Simulation summary

At the TASK level, H_i near the a-Al2O3/a-InGaZnO4 interface (0.4 Å deep in the amorphous InGaZnO4 measured from interface #2, number of bonds: 1 to O for charge +1 e, 1 to In for charge -1 e) (remark: one site in one model; shallow levels aren't counted) shows a charge state stable throughout the band gap of amorphous InGaZnO4 of 1 e.
At the HSE06 level, Si on Ga's site near the interface of amorphous SiO2 on amorphous InGaZnO4 (model 2) (4.2 Å into the amorphous InGaZnO4 from interface 1) (remark: one site in one model; shallow levels aren't counted) shows a charge state stable throughout the band gap of amorphous InGaZnO4 of 1 e.